Simulation summary

BaYAlS<sub>4</sub> (P2<sub>1</sub>/m); r²SCAN+rVV10 (remark: elastically unstable); elastic constant (C11): 97.7 GPa; elastic constant (C12): 18.9 GPa; elastic constant (C13): 29.8 GPa; elastic constant (C22): 77.7 GPa; elastic constant (C23): 17.5 GPa; elastic constant (C33): 110 GPa
tetragonal Pd2PrSi2 (I4/mmm); r2SCAN; elastic constant (C11): 212 GPa; elastic constant (C12): 70.5 GPa; elastic constant (C13): 107 GPa; elastic constant (C33): 214 GPa; elastic constant (C44): 75.8 GPa; elastic constant (C66): 49.7 GPa
Zr<sub>6</sub>Bi<sub>2</sub>P (P-62m); r2SCAN; elastic constant (C11): 176 GPa; elastic constant (C12): 89.8 GPa; elastic constant (C13): 78.0 GPa; elastic constant (C33): 174 GPa; elastic constant (C44): 67.8 GPa
Ba<sub>2</sub>YScTe<sub>5</sub> (Cmc2<sub>1</sub>); r²SCAN+rVV10; elastic constant (C44): 19.2 GPa; elastic constant (C55): 19.4 GPa; elastic constant (C66): 19.9 GPa
NiSnGe (F-43m); r2SCAN; elastic constant (C11): 161 GPa; elastic constant (C12): 78.9 GPa; elastic constant (C44): 28.9 GPa
CuAuZn<sub>6</sub> (P-1); r2SCAN; elastic constant (C44): 46.0 GPa; elastic constant (C55): 44.7 GPa; elastic constant (C66): 44.1 GPa; elastic constant (C14): 2.0 GPa; elastic constant (C15): -7.7 GPa; elastic constant (C16): -4.7 GPa
VPdAu (C2/c); r2SCAN; elastic constant (C44): 72.1 GPa; elastic constant (C55): 29.9 GPa; elastic constant (C66): 84.9 GPa; elastic constant (C15): 15.9 GPa; elastic constant (C25): -21.1 GPa; elastic constant (C35): -30.2 GPa
Pd<sub>8</sub>Pt<sub>2</sub>Te (C2/m); r2SCAN; elastic constant (C11): 253 GPa; elastic constant (C12): 167 GPa; elastic constant (C13): 132 GPa; elastic constant (C22): 217 GPa; elastic constant (C23): 175 GPa; elastic constant (C33): 255 GPa
LiMnF<sub>4</sub> (P2<sub>1</sub>/c); r²SCAN+U; elastic constant (C46): -12.3 GPa
SrSi6 (Cmcm); r2SCAN; elastic constant (C11): 159 GPa; elastic constant (C12): 67.3 GPa; elastic constant (C13): 42.6 GPa; elastic constant (C22): 166 GPa; elastic constant (C23): 32.1 GPa; elastic constant (C33): 133 GPa
magnesium germanium nitride (Cm); r2SCAN; elastic constant (C44): 94.9 GPa; elastic constant (C55): 106 GPa; elastic constant (C66): 58.2 GPa; elastic constant (C15): 6.5 GPa; elastic constant (C25): 32.1 GPa; elastic constant (C35): -38.1 GPa
LaCo2Zn3 (Pmma); r2SCAN; elastic constant (C11): 155 GPa; elastic constant (C12): 72.7 GPa; elastic constant (C13): 51.8 GPa; elastic constant (C22): 145 GPa; elastic constant (C23): 51.2 GPa; elastic constant (C33): 136 GPa
Ca<sub>2</sub>(O<sub>2</sub>)F<sub>2</sub> (C2/m); r2SCAN; elastic constant (C11): 144 GPa; elastic constant (C12): 68.9 GPa; elastic constant (C13): 69.4 GPa; elastic constant (C22): 152 GPa; elastic constant (C23): 69.4 GPa; elastic constant (C33): 139 GPa
La<sub>6</sub>AsSe<sub>3</sub>S<sub>2</sub> (C2/m); r²SCAN+rVV10; elastic constant (C44): 81.4 GPa; elastic constant (C55): 33.8 GPa; elastic constant (C66): 27.2 GPa; elastic constant (C15): 25.0 GPa; elastic constant (C25): -13.3 GPa; elastic constant (C35): -11.3 GPa
ZnGaAlSe<sub>4</sub> (I-4); r2SCAN; elastic constant (C11): 70.8 GPa; elastic constant (C12): 43.6 GPa; elastic constant (C13): 30.6 GPa; elastic constant (C33): 67.6 GPa; elastic constant (C44): 34.0 GPa; elastic constant (C66): 47.7 GPa
Cs<sub>2</sub>Ge<sub>2</sub>S<sub>5</sub> (C2/c); r²SCAN+rVV10; elastic constant (C44): 5.8 GPa; elastic constant (C55): 7.0 GPa; elastic constant (C66): 8.0 GPa; elastic constant (C15): -4.0 GPa; elastic constant (C25): -0.4 GPa; elastic constant (C35): -4.9 GPa
hafnium triselenide (Cmcm); r²SCAN+rVV10 (remark: elastically unstable); elastic constant (C44): 17.1 GPa; elastic constant (C55): 27.7 GPa; elastic constant (C66): -10.3 GPa
Mg2Hg (Pnma); r2SCAN; elastic constant (C44): 26.8 GPa; elastic constant (C55): 11.6 GPa; elastic constant (C66): 26.0 GPa
C<sub>16</sub>H<sub>10</sub>CdN<sub>6</sub>S<sub>2</sub> (P-1); r²SCAN+rVV10; elastic constant (C24): -3.7 GPa; elastic constant (C25): 4.9 GPa; elastic constant (C26): -9.1 GPa; elastic constant (C34): -6.2 GPa; elastic constant (C35): 3.7 GPa; elastic constant (C36): -4.5 GPa
Ba2Cd(HPO4)2(H2PO4)2 (P21/c); r2SCAN; elastic constant (C44): 29.5 GPa; elastic constant (C55): 28.1 GPa; elastic constant (C66): 30.8 GPa; elastic constant (C15): -5.0 GPa; elastic constant (C25): -4.9 GPa; elastic constant (C35): 1.5 GPa
MnIr4Al3 (Pmmm); r2SCAN; elastic constant (C11): 390 GPa; elastic constant (C12): 167 GPa; elastic constant (C13): 167 GPa; elastic constant (C22): 424 GPa; elastic constant (C23): 127 GPa; elastic constant (C33): 433 GPa
CrPt<sub>5</sub> (Cmmm); r2SCAN; elastic constant (C11): 327 GPa; elastic constant (C12): 209 GPa; elastic constant (C13): 213 GPa; elastic constant (C22): 328 GPa; elastic constant (C23): 183 GPa; elastic constant (C33): 341 GPa
CrMnRuGe (F-43m); r2SCAN; elastic constant (C11): 211 GPa; elastic constant (C12): 140 GPa; elastic constant (C44): 121 GPa
Hf<sub>3</sub>Zr<sub>3</sub>GaSb<sub>2</sub> (P-62m); r2SCAN; elastic constant (C11): 223 GPa; elastic constant (C12): 84.7 GPa; elastic constant (C13): 84.5 GPa; elastic constant (C33): 167 GPa; elastic constant (C44): 76.3 GPa
LiVO<sub>2</sub>(IO<sub>3</sub>)<sub>2</sub> (P2<sub>1</sub>/c); r2SCAN; elastic constant (C46): 6.7 GPa
Sc<sub>2</sub>Fe<sub>2</sub>Al (Immm); r2SCAN; elastic constant (C11): 157 GPa; elastic constant (C12): 61.9 GPa; elastic constant (C13): 52.4 GPa; elastic constant (C22): 173 GPa; elastic constant (C23): 46.8 GPa; elastic constant (C33): 119 GPa
Sc<sub>4</sub>Ir<sub>7</sub>Ga<sub>6</sub> (Im-3m); r2SCAN; elastic constant (C11): 284 GPa; elastic constant (C12): 128 GPa; elastic constant (C44): 77.0 GPa
CaBiF6 (R-3); r2SCAN; elastic constant (C15): -2.6 GPa
ScAs<sub>3</sub>O<sub>9</sub> (Cc); r2SCAN; elastic constant (C46): 1.1 GPa
Y<sub>8</sub>GaP<sub>3</sub>Se<sub>4</sub> (R-3m); r2SCAN; elastic constant (C11): 147 GPa; elastic constant (C12): 40.3 GPa; elastic constant (C13): 51.5 GPa; elastic constant (C33): 132 GPa; elastic constant (C44): 65.3 GPa; elastic constant (C14): -18.4 GPa
Ca3AuIn3Ge2 (P-62m); r2SCAN; elastic constant (C11): 108 GPa; elastic constant (C12): 34.4 GPa; elastic constant (C13): 31.9 GPa; elastic constant (C33): 118 GPa; elastic constant (C44): 45.9 GPa
Ag<sub>2</sub>FeF<sub>5</sub> (Immm); r²SCAN+U; elastic constant (C11): 194 GPa; elastic constant (C12): 70.4 GPa; elastic constant (C13): 37.2 GPa; elastic constant (C22): 106 GPa; elastic constant (C23): 31.3 GPa; elastic constant (C33): 77.8 GPa